Computed values

compound, system, functional, remark, highest stable charge [e]
4H-silicon carbide, "Y(C) defect, 2a site, CN = 4 (Si), d_avg = 1.89 Å", DD-RSH-CAM, a further charge may be stable; a charge may not be stable; this method missed its lab check, 5